DFT results

RPBE gives the (11-21) twin boundary of WC-structure TaN doped with H on an interstitial site (0.66 nm² per solute atom) (remark: not checked against measurements) a Rice-Wang change in the work of separation per solute atom (negative if embrittling) (solute at its most stable site on either fracture surface) of -1.67 eV.